{"formula": "am-InGaZnO₄", "case": "O atom (bonded to 1 In, 1 Ga and 1 Zn; 2.84 Å from the defect) at an O vacancy (charge 0; the missing O was bonded to 1 Ga and 2 Zn; nearest metals Zn at 1.6 Å, Ga at 1.7 Å, Zn at 1.8 Å, Zn at 2.7 Å and Zn at 3.3 Å)", "xc": "LAK on r²SCAN geometries", "remark": "such values missed their lab check; a learned potential made the glass", "¹⁷O NMR quadrupolar coupling parameter C_Q [MHz]": 2.92}
{"formula": "amorphous multicomponent oxide with In, Ga and Zn cations in a mole ratio of 2:1:3", "case": "O atom (bonded to 3 In and 1 Zn; to 4 In without the defect; 3.65 Å from the defect) at interstitial H (charge -1; as a hydroxyl; nearest metals In at 2.5 Å, Zn at 2.7 Å, In at 2.8 Å, In at 2.8 Å and In at 3.1 Å)", "xc": "HSE06 on r²SCAN geometries", "remark": "such values missed their lab check; a learned potential made the glass; it may ionize in a larger cell; metals trap two of the electrons, and in HSE06 such forms are almost never as stable as charge +1; includes a lasting rearrangement of the glass", "¹⁷O NMR quadrupolar coupling parameter C_Q [MHz]": 1.72}
{"formula": "a-In-Ga-O (cation ratio In:Ga = 1:1)", "case": "O atom (bonded to 1 In and 2 Ga; 3.57 Å from the defect) at interstitial H (charge -1; as H on metal; nearest metals Ga at 1.7 Å, In at 2.0 Å, Ga at 2.7 Å, In at 3.3 Å and In at 3.3 Å)", "xc": "HSE06 on r²SCAN geometries", "remark": "such values missed their lab check; a learned potential made the glass; usually not the lowest form at this charge", "¹⁷O NMR quadrupolar coupling parameter C_Q [MHz]": 6.31}
{"formula": "a-Ga-Zn-O (cation ratio Ga:Zn = 1:1)", "case": "O atom (bonded to 1 Ga and 3 Zn; 2.82 Å from the defect) at an O vacancy holding one H (charge -1; as H on metal; the missing O was bonded to 2 Ga and 2 Zn; nearest metals Ga at 1.5 Å, Ga at 1.6 Å, Zn at 1.9 Å, Zn at 2.4 Å and Zn at 2.9 Å)", "xc": "LAK on r²SCAN geometries", "remark": "such values missed their lab check; a learned potential made the glass; metals trap two of the electrons, and in HSE06 such forms are almost never as stable as charge +1", "¹⁷O NMR quadrupolar coupling parameter C_Q [MHz]": -2.82}